Computed values

| crystal | space group | case | theory | remark | surface energy per unit area [J m-2] | expt. |
|---|---|---|---|---|---|---|
| orthorhombic TaWO₄ | #65 | (010) slab, slab thickness = 14.2 Å | LDA | doubtful: it includes the strain energy of another functional's geometry | 1.69 | - |
| monoclinic ordered ZrSi₀.₅Ge₀.₅ | #11 | (010) slab, slab thickness = 7.7 Å | r2SCAN | doubtful: it includes the strain energy of another functional's geometry | 1.71 | - |
| TiTaN | Cmmm | (100) surface, 10.5 Å film | PBE | - | 2.26 | - |
| tetragonal Ge₂Si₅C | #82 | (100) slab, slab thickness = 10.5 Å | PBEsol | doubtful: it includes the strain energy of another functional's geometry | 1.46 | - |
| CdO | Fm-3m | (001) surface, 9.4 Å film | SevenNet-0 (machine-learned potential) | - | 0.52 | CdO (Fm-3m): mean surface energy = 0.5 J/m² (rough surface enthalpy from heat of dissolution of powder, heat of solution calorimetry) |
| tetragonal Ni₂B | #140 | (100) slab, slab thickness = 9.9 Å | PBE | - | 2.64 | - |
| tetragonal NbN | #109 | (110) slab, slab thickness = 7.1 Å | MACE-MPA-0+D3(BJ) (machine-learned potential) | - | 3.32 | - |
| hcp Cd | - | (0001) slab, slab thickness = 7.9 Å | PBE | - | 0.20 | Cd (phase not stated): mean surface energy = 0.67 J/m² (573 K) |
| HfSiO4 | Cmmm | (010) surface, 9.8 Å film | LDA | doubtful: it includes the strain energy of another functional's geometry | 1.83 | - |
| monoclinic NbWSi₄ | #12 | (100) slab, slab thickness = 12.1 Å | PET-MAD-S 1.6 (machine-learned potential) | - | 2.04 | - |
| monoclinic YSc₂In₂N₅ | #12 | (100) slab, slab thickness = 9.4 Å | PBEsol | - | 2.27 | - |
| tetragonal Mn₂CoAu | #123 | (110) slab, slab thickness = 4.2 Å | PBEsol | not the ground state | 1.85 | - |